Computed values

Within r²SCAN, C substituting for Si at the C-core 90° basal Shockley partial dislocation in silicon carbide (SiC) in P6$_{3}$mc, no. 186 (4H polytype, Burgers vector 1/3⟨1-100⟩, line along ⟨11-20⟩, glide plane (0001), core structure: glide set, with the single-period reconstruction, one defect per 12.3 Å of line) (remark: this method missed its lab check in Si) is found to have a defect–dislocation interaction energy at defect charge q = 0, with attraction counted as positive of 1.02 eV.

Within r²SCAN, Cu on Ga's site at the As core of the Frank partial of vacancy type in GaAs in F-43m (Burgers vector 1/3⟨111⟩, line along ⟨110⟩, fault plane (111), lowest core structure found, one defect per 16.0 Å of line) (remark: this method missed its lab check in Si) is found to have an E$_{b}$ to the dislocation (E$_{b}$ > 0 attractive), E$_{F}$ at midgap, q$_{core}$ = 0, q$_{bulk}$ = -2 of 0.96 eV, a defect–dislocation interaction energy at defect charge q = 0, with attraction counted as positive of 1.40 eV, a defect–dislocation interaction energy at defect charge q = -1, with attraction counted as positive of 0.68 eV and a defect–dislocation interaction energy at defect charge q = -2, with attraction counted as positive of 0.63 eV.

Within dielectric-dependent r2SCAN hybrid on r2SCAN geometries, Ti on Si's site at the 90° Shockley partial in Si in Fd-3m (Burgers vector 1/6⟨112⟩, line along ⟨110⟩, glide plane (111), core structure: glide set, with the single-period reconstruction, one defect per 15.4 Å of line) (remark: the same calculation in r2SCAN missed its lab check; the clean core has a lower form, which was corrected for) is found to have a defect–dislocation interaction energy at defect charge q = 0, with attraction counted as positive of 1.42 eV.

Y_Al at an (a+c)-type threading mixed dislocation in aluminum nitride (AlN) in P6$_{3}$mc, no. 186 (slip vector 1/3⟨11-23⟩, slip plane (1-100), line sense [0001], minimum-energy core found, single defect in a cell 10.0 Å long along the line) was studied in HSE06 on r2SCAN geometries (remark: the same calculation in r2SCAN missed its lab check in Si; may not be converged with the cell's size), where its binding energy to the dislocation (positive = attractive) at a Fermi level 1.35 eV above the VBM equals 2.61 eV and its binding energy to the dislocation (positive = attractive) at a Fermi level 4.15 eV above the VBM equals 3.00 eV.

Ga-site Si in the core of the 30° Ga-core Shockley partial in gallium phosphide (GaP) in F-43m, no. 216 (Burgers vector 1/6⟨112⟩, line along ⟨110⟩, glide plane (111), core structure: glide set, with its core atoms paired along the line, one defect per 15.4 Å of line) was studied in dielectric-dependent r2SCAN hybrid on r2SCAN geometries (remark: the same calculation in r2SCAN missed its lab check in Si; includes the potential of a charged line, which depends on the cell), where its defect–dislocation interaction energy at defect charge q = +1, with attraction counted as positive equals 0.71 eV.

Within dielectric-dependent r2SCAN hybrid on r2SCAN geometries, V_Se at the Se core of the 30° Shockley partial dislocation in zinc selenide (ZnSe) in F-43m, no. 216 (1/6⟨112⟩ Burgers vector, ⟨110⟩ line direction, (111) glide plane, lowest-energy core among those tried, defects 16.0 Å apart along the line) (remark: the same calculation in r2SCAN missed its lab check in Si; includes the potential of a charged line, which depends on the cell) is found to have a defect–dislocation interaction energy at defect charge q = +2, with attraction counted as positive of 2.30 eV.

Scandium replacing gold at the 60-degree (1/2)⟨110⟩ dislocation in gold (Au) in Fm-3m, no. 225 (dislocation with b = 1/2⟨110⟩ lying along ⟨110⟩ in the (111) slip plane, defect–image distance 8.7 Å along the line) was studied in RPBE on PBEsol geometries (remark: the same calculation in r2SCAN missed its lab check in other metals), where its dislocation binding energy E$_{b}$ (E$_{b}$ > 0 means attraction) equals -0.01 eV.

Within HSE06 on r2SCAN geometries, Al-site Mg in the core of the 90° Al-core Shockley partial in aluminum arsenide (AlAs) in F-43m, no. 216 (Burgers vector 1/6⟨112⟩, line along ⟨110⟩, glide plane (111), core structure: glide set, with the double-period reconstruction, one defect per 16.1 Å of line) (remark: the same calculation in r2SCAN missed its lab check in Si; includes the potential of a charged line, which depends on the cell) is found to have an E$_{b}$ to the dislocation (E$_{b}$ > 0 attractive), E$_{F}$ at midgap, q$_{core}$ = +1, q$_{bulk}$ = -1 of 0.82 eV and a defect–dislocation interaction energy at defect charge q = -1, with attraction counted as positive of 0.14 eV.

Within r²SCAN, interstitial B at the 30° Shockley partial in Ge in Fd-3m (Burgers vector 1/6⟨112⟩, line along ⟨110⟩, glide plane (111), core structure: glide set, with its core atoms paired along the line, one defect per 16.1 Å of line) (remark: this method missed its lab check in Si) is found to have an E$_{b}$ to the dislocation (E$_{b}$ > 0 attractive), E$_{F}$ at midgap, q$_{core}$ = -1, q$_{bulk}$ = +1 of 1.58 eV, a defect–dislocation interaction energy at defect charge q = +1, with attraction counted as positive of 1.19 eV, a defect–dislocation interaction energy at defect charge q = 0, with attraction counted as positive of 1.58 eV and a defect–dislocation interaction energy at defect charge q = -1, with attraction counted as positive of 1.88 eV.

Within r2SCAN on PBEsol geometries, Ar on Ta's site at the ⟨100⟩ edge dislocation in Ta in Im-3m (Burgers vector ⟨100⟩, line along ⟨011⟩, glide plane (011), one defect per 9.3 Å of line) (remark: this method missed its lab check) is found to have a dislocation binding energy E$_{b}$ (E$_{b}$ > 0 means attraction) of 2.29 eV.

Within HSE06 on r2SCAN geometries, interstitial hydrogen at an undissociated basal-plane screw dislocation in gallium nitride (GaN) in P6$_{3}$mc, no. 186 (Burgers vector 1/3⟨11-20⟩, line along ⟨11-20⟩, core structure: shuffle set, in the middle of a six-membered ring, one defect per 12.7 Å of line) (remark: the same calculation in r2SCAN missed its lab check in Si) is found to have a defect–dislocation interaction energy at defect charge q = +1, with attraction counted as positive of 1.58 eV and a defect–dislocation interaction energy at defect charge q = -1, with attraction counted as positive of 2.27 eV.

Within dielectric-dependent r2SCAN hybrid on r2SCAN geometries, nitrogen on the arsenic sublattice at the B-core 30° Shockley partial dislocation in boron arsenide (BAs) in F-43m, no. 216 (Burgers vector 1/6⟨112⟩, line along ⟨110⟩, glide plane (111), core structure: glide set, with its core atoms paired along the line, one defect per 13.5 Å of line) (remark: the same calculation in r2SCAN missed its lab check in Si) is found to have a defect–dislocation interaction energy at defect charge q = 0, with attraction counted as positive of 0.75 eV.

Be_In at the P core of the perfect 60° dislocation in indium phosphide (InP) in F-43m, no. 216 (Burgers vector 1/2⟨110⟩, line along ⟨110⟩, glide plane (111), core structure: glide set, with a 5/7 ring and a single period, one defect per 16.7 Å of line) was studied in HSE06 on r2SCAN geometries (remark: the same calculation in r2SCAN missed its lab check in Si; includes the potential of a charged line, which depends on the cell), where its binding energy to the dislocation (positive = attractive) at a Fermi level 0.81 eV above the VBM equals 0.77 eV and its binding energy to the dislocation (positive = attractive) at a Fermi level 1.2 eV above the VBM equals 0.24 eV.

Within dielectric-dependent r2SCAN hybrid on r2SCAN geometries, Zn-site Mg in the core of the 30° Zn-core Shockley partial in zinc sulfide (ZnS) in F-43m, no. 216 (Burgers vector 1/6⟨112⟩, line along ⟨110⟩, glide plane (111), core structure: glide set, unreconstructed, one defect per 15.2 Å of line) (remark: the same calculation in r2SCAN missed its lab check in Si) is found to have a defect–dislocation interaction energy at defect charge q = 0, with attraction counted as positive of 0.09 eV.

Within RPBE on PBEsol geometries, Au_W at the 1/2⟨111⟩ edge dislocation in tungsten (W) in Im-3m, no. 229 (dislocation with b = 1/2⟨111⟩ lying along ⟨112⟩ in the (110) slip plane, defect–image distance 7.7 Å along the line) (remark: the same calculation in r2SCAN missed its lab check) is found to have a dislocation binding energy E$_{b}$ (E$_{b}$ > 0 means attraction) of 1.47 eV.

Osmium replacing copper at the 60-degree (1/2)⟨110⟩ dislocation in copper (Cu) in Fm-3m, no. 225 (dislocation with b = 1/2⟨110⟩ lying along ⟨110⟩ in the (111) slip plane, defect–image distance 7.6 Å along the line) was studied in GGA-PBEsol (remark: the same calculation in r2SCAN missed its lab check), where its dislocation binding energy E$_{b}$ (E$_{b}$ > 0 means attraction) equals 0.07 eV.